Calculated properties

Ba3Sc2O6 (space group No. 139) by PBEsol => bulk modulus B0 103 GPa
Ba2Sr2Bi2O (space group No. 139) by PBEsol+D3 => effective mass of electrons 0.15 m_0